Calculated properties

## MgCu2SiSSe3 (space group Cm)
MACE-MPA-0 (machine-learned potential) results
lowest optical phonon frequency at Γ (imaginary shown as negative): 65.86 cm^-1

## Ga2CO (space group P-4m2), using the Al2CO cell parameters
LDA results
theoretical electronic band gap: 1.0 eV

## Pb3Sn3Se2Te4 (space group C2/m), biaxial ε_∥ = +1.5%, (010) plane
r²SCAN results
remark: without LO-TO splitting
ω_max(Γ): 131 cm^-1

## Cr2Zn (space group I4/mmm)
HSE06 results
remark: not the ground state; doubtful
V/N: 12 Å^3/atom

## Zr2PtPd (space group Amm2)
BEEF-vdW results
DOS within ~0.2 eV of E_F: 0.613 states/eV per atom
Fermi velocity averaged over the Fermi surface: 3.219 10⁵ m/s

## YGaCu2Te4 (space group P2/m)
PBEsol results
V/N: 26 Å^3/atom

## BiOF (space group R-3m)
r²SCAN0 results
theoretical minimum direct band gap: 5.630 eV
observed: BiOF (P4/nmm): band gap = 3.4 eV

## ordered Cs0.5K0.5Br (space group R-3m), under 3 GPa pressure
r²SCAN results
V/N: 36 Å^3/atom

## LiKSO4 (space group I-4)
SCAN results
heat of formation: -2.1 eV per atom

## OsSi4As4 (space group P1)
PBEsol results
remark: doubtful
conduction-band effective mass: 0.37 m₀

## Ni2AuGa (space group P4/mmm)
LDA results
heat of formation: -0.3 eV per atom

## LaAg2In2 (space group Fmmm)
PET-OMAD-S (machine-learned potential) results
remark: doubtful: it relaxed to a cell whose proportions differ from the given one's by over 8%
V/N: 24 Å^3/atom